Calculated properties

| Compound | Space group | Theory | Volume [Å³ per atom] |
|---|---|---|---|
| La3Al | Fm-3m, no. 225 | PBE | 30.9 |
| CsCu3ZrS4 | C2221 | r2SCAN+rVV10 | 21.5 |